DFT (LDA) run on HfCoGe2Si2 (space group No. 5), 5 GPa finished: density of states within about 0.2 eV of the Fermi level = 0.564 states/eV per atom
DFT (PBEsol) run on intermetallic Pd3Ir (space group No. 221) finished: density of states within about 0.2 eV of the Fermi level = 1.380 states/eV per atom, shear modulus (Hill average) = 98.20 GPa, Young's modulus (Hill average) = 260.6 GPa, elastic constant C11 = 334.8 GPa, elastic constant C12 = 208.4 GPa, elastic constant C44 = 132.0 GPa
DFT (PBEsol) run on intermetallic NiHg4 (space group No. 229), 3 GPa finished: density of states within about 0.2 eV of the Fermi level = 0.267 states/eV per atom
optB88-vdW run on molybdenum vanadium sulfide (MoVS4) (space group No. 187) finished: density of states within about 0.2 eV of the Fermi level = 0.287 states/eV per atom, spin polarisation near the Fermi level = -40.57 %, largest spin moment on one atom = 0.772 μB
WC run on D0a Cu3Al finished: density of states within about 0.2 eV of the Fermi level = 0.316 states/eV per atom
PW91 run on AuS (space group Fm-3m) finished: density of states within about 0.2 eV of the Fermi level = 0.481 states/eV per atom, mean Fermi velocity = 9.571 10⁵ m/s, energy relative to the wurtzite structure = -15.69 meV/atom
DFT (r2SCAN) run on intermetallic WMoCo6 (space group No. 187), 15 GPa finished: density of states within about 0.2 eV of the Fermi level = 0.588 states/eV per atom, spin polarisation near the Fermi level = 7.18 %, largest spin moment on one atom = 0.552 μB
DFT (PBEsol) run on AlB2-type VB2, ε = +1.6% along [1-100], all other strain components zero finished: density of states within about 0.2 eV of the Fermi level = 0.396 states/eV per atom, mean Fermi velocity = 5.000 10⁵ m/s, energy relative to the unstrained cell = 4.185 meV/atom, uniaxial stress, positive in tension = 10.62 GPa
DFT (r2SCAN) run on Zr6BSnSi (space group P-6) finished: density of states within about 0.2 eV of the Fermi level = 0.604 states/eV per atom
DFT (LDA) run on NbSn2S3Se3 (space group P3m1) finished: density of states within about 0.2 eV of the Fermi level = 0.296 states/eV per atom
DFT (PBEsol) run on titanium iridium silicide (TiIrSi2) (space group No. 11), under uniaxial strain of +0.75% in the [001] direction finished: density of states within about 0.2 eV of the Fermi level = 0.552 states/eV per atom, energy relative to the unstrained cell = 0.382 meV/atom, uniaxial stress, positive in tension = 1.045 GPa
revPBE run on intermetallic WMo (space group No. 74), starting space group Imma finished: density of states within about 0.2 eV of the Fermi level = 0.521 states/eV per atom, mean Fermi velocity = 7.525 10⁵ m/s
DFT (r2SCAN) run on intermetallic BaHg (space group No. 221) finished: density of states within about 0.2 eV of the Fermi level = 0.702 states/eV per atom, mean Fermi velocity = 6.755 10⁵ m/s
DFT (r2SCAN) run on tungsten molybdenum carbide (WMoC2) (space group No. 25), ε = +1.6% along [010], all other strain components zero finished: density of states within about 0.2 eV of the Fermi level = 0.173 states/eV per atom, mean Fermi velocity = 4.897 10⁵ m/s, energy relative to the unstrained cell = 5.435 meV/atom, uniaxial stress, positive in tension = 10.35 GPa
DFT (PBEsol) run on yttrium rhodium silicide (YRh2Si2) (space group No. 139) finished: density of states within about 0.2 eV of the Fermi level = 0.425 states/eV per atom, Drude plasma energy (mean over directions) = 4.283 eV, Drude plasma energy (in the basal plane) = 3.678 eV, Drude plasma energy (along c) = 5.290 eV, resistivity times mean free path, ρλ (mean over directions) = 15.17 10⁻¹⁶ Ω m², resistivity times mean free path, ρλ (in the basal plane) = 18.78 10⁻¹⁶ Ω m²
DFT (r2SCAN) run on LaZn2 (space group Imma), at 6 GPa finished: density of states within about 0.2 eV of the Fermi level = 0.602 states/eV per atom